formula & space group & functional & remark & energy of mixing from Mn2Ge and Ti2Ge in the I4/mmm structure [meV/atom] \\
\hline
Ti5Mn3Ge4 & C2/m & PET-OMat-S (machine-learned potential) & doubtful: the cell and its end members may not have kept one structure & -124.8 \\